| Crystal | Space group | System | Method | Remark | Computed widest gap near the Fermi level [eV] | Net spin moment of the cell [μB] | Largest spin moment on one atom [μB] |
|---|---|---|---|---|---|---|---|
| Al$_2$NP | Cm, No. 8 | germanium atom occupying a phosphorus lattice site (Ge$_\text{P}$) (site 1 of 2), 1 out of 8 | hybrid DFT (HSE06) | doubtful: a missing or small moment may come from starting with too little spin, or none | 0.696 | 0.000 | 0.000 |